Calculated properties

AuCaSb in P6_3mc, no. 186 | r²SCAN | D(E) averaged from about 0.2 eV below to about 0.2 eV above E_F 0.048 states/eV per atom
F4LaO4Y3 in I4mm, no. 107 | PBEsol | ΔE_f -3.9 eV per atom
Ir3Mn in P4/mmm, no. 123, under biaxial strain of +0.75% in the (110) plane | r²SCAN (remark: not the ground state) | D(E) averaged from about 0.4 eV below to about 0.4 eV above E_F 0.942 states/eV per atom | frequency of the highest optical mode at Γ in the computed cell 238.2 cm^-1 | maximum spin magnetic moment on a single atom 3.510 Bohr magnetons | elastic strain energy 2.907 meV atom⁻¹ | average in-plane stress (tensile positive) 4.409 GPa
CoFeSnV in F-43m, no. 216 | r²SCAN (remark: doubtful; without LO-TO splitting) | highest phonon wavenumber at q = 0 (without LO–TO splitting) 234 cm^-1
S5SeTaTi2 in P3m1, no. 156 | r2SCAN+D3(BJ) | lowest zone-centre optic mode frequency (negative when imaginary) 20.85 cm^-1
AuBr3Rb4 in Cmmm, no. 65 | PBEsol (remark: doubtful) | average electron effective mass 0.59 m₀
FH4K5 in R-3m, no. 166 | HSE06 | calculated VBM–CBM gap 4.6 eV
Au5Co in Cmmm, no. 65 | HSE06 (remark: not the ground state) | ΔE_f 0.0 eV per atom
SrYAuSeTe2 in Cmcm | SevenNet-0 (machine-learned potential) | ΔE_f -1.3 eV per atom
gallium mononitride in P4_2/mnm, no. 136 | DD-r2SCANH | calculated minimum direct band gap 3.719 eV [observed: GaN (P63mc): band gap = 3.39 eV (300 K)]
Be2CdS2Se2Te2Zn3 in P1, no. 1 | HSE06 (remark: doubtful) | hole effective mass (harmonic mean over directions) 0.503 m₀
La2S2Te in Immm, no. 71 | HSE06 | calculated VBM–CBM gap 2.7 eV
RbKBr2F2 in Cmcm, -1.5% biaxial strain in the (100) plane | PBEsol+D3(BJ) | calculated VBM–CBM gap 2.0 eV
Ba2LaNbO6 in C2/m, no. 12, under uniaxial strain of +2% in the [010] direction | r²SCAN (remark: without LO-TO splitting) | highest phonon wavenumber at q = 0 (without LO–TO splitting) 758 cm^-1
tungsten triselenide in Im-3, no. 204, under biaxial strain of -1% in the (001) plane | r²SCAN (remark: without LO-TO splitting) | highest phonon wavenumber at q = 0 (without LO–TO splitting) 280 cm^-1
CaO3Pd in R-3, no. 148 | PBEsol | mean long-wavelength refractive index 2.603